First-principles data

## Mn₃Si (space group Pmmn), (001) surface, 4.2 Å slab
DFT-HSE06 results
computed band gap: 0.00 eV
experimental value: bulk Mn3Si (Fm-3m): band gap = 0 eV (metallic, no gap)

## ordered GeSe₀.₅Te₀.₅, nanosheet, +0.75% in-plane biaxial strain
DFT (LDA) results
remark: doubtful
electron affinity: 3.85 eV